Simulation summary

PBE+D3(BJ) predicts that a sheet of ZrTiSe3Te in Pm (1 layer) (remark: doubtful: differences from other cells or methods may come from unequal k-meshes, smearings or other settings) has a density of states N(E) averaged over approximately EF ± 0.2 eV of 0.254 states/eV per atom.
LDA predicts that a neutral Ge-on-Sn antisite defect (Ge(Sn)) (site 2 of 3) in monoclinic tin germanide Sn5Ge7 in C2 (supercell size: 24 atoms, chemical potential limit: Sn-rich) (remark: doubtful: it includes the strain energy of another functional's geometry) has a formation energy of -0.02 eV.
PET-MAD-S 1.6 (machine-learned potential) gives monoclinic Cd2InSbS4Br2 in Cm a Debye temperature from elastic constants of 175.7 K.
PBEsol predicts that Hf3TaC4 in P-43m has a calculated density of 10.54 g/cc, a ⟨dNN⟩ of 2.105 Å, a unit cell dimension a of 4.939 Å, a mean interatomic distance between hafnium and its 4 nearest neighbouring atoms of 2.163 Å and a mean interatomic distance between tantalum and its 4 nearest neighbouring atoms of 2.070 Å.
PBEsol gives the (0 0 1) surface plane of tetragonal FeCo2 intermetallic in I4/mmm (5.3-Å-thick slab) a work function φ of 4.76 eV.
PBEsol predicts that a neutral vacancy on the Mg sublattice (V(Mg)) (site 1 of 2) in orthorhombic Mg2Hg intermetallic in Pnma (supercell size: 24 atoms, chemical potential limit: Mg-rich) has a formation energy of 0.76 eV.
LDA gives orthorhombic cobalt nickel silicide CoNiSi2 in Pmm2 a net spin moment of 0.02 μ_B/atom.
r2SCAN+D3(BJ)-ATM predicts that an atomically thin sheet of monoclinic ordered SnS0.25Se1.75 in Pm (2 layers thick) (remark: doubtful) has an ionization energy of 6.36 eV.
PBEsol predicts that Zn incorporated on the Fe sublattice (Zn(Fe)) in monoclinic FeCoPtNi intermetallic in P2/m (doped with 12.5% zinc) has a density of states N(E) averaged over approximately EF ± 0.4 eV of 0.980 states/eV per atom, a spin polarization near the Fermi level of -48.38 %, a total magnetization of the cell of 39.63 μ_B and a largest local spin magnetic moment μ_spin of 2.852 μ_B.
PBEsol predicts that the (0 0 1) surface plane of tetragonal CoCu2 intermetallic in I4/mmm (5.5-Å-thick slab) has a work function φ of 4.86 eV.
r2SCAN gives P incorporated on the Se sublattice (P(Se)) (site 4 of 5) in a sheet of Sn3SSe5 (substitution level 1/15) (remark: doubtful: the moment doesn't fit the electron count, so bands are partly filled on this k-mesh) a total magnetization of the cell of 0.778 μ_B and a largest local spin magnetic moment μ_spin of 0.173 μ_B.
PBE gives the (1 0 0) surface plane of orthorhombic ordered PdGe0.5Si0.5 in Pmn21 (3.5-Å-thick slab) a density of states N(E) averaged over approximately EF ± 0.2 eV of 0.403 states/eV per atom.